DFT results

## unsupported 6-cation-layer (100) slab cleaved from ferroelectric o-HfO2 (Pca21), polar axis c, with 1 HCl taken up on each face per 25 Å² cell
r2SCAN+rVV10 results
remark: not checked against measurements
surface stress component parallel to the 5.01 Å lattice vector (positive = tensile): -1.89 N/m
surface stress in the in-plane direction orthogonal to the 5.01 Å edge of the surface cell (positive values tensile): -2.24 N/m
unsigned shear surface stress along the cell's 5.01 Å side: 2.54 N/m

## bare NiAl (110) substrate, C atom (bonded to H and 2 C; one of 4 alike) of intact adsorbed MgCp2, coverage 1.08 per nm²
PBEsol ΔSCF on r2SCAN+rVV10 geometries results
remark: its lab check passed, but had no case like this; partly dissociated, with a bond stretched by over 18%
C 1s BE (vs. E_F, one-point calibration to experiment): 283.99 eV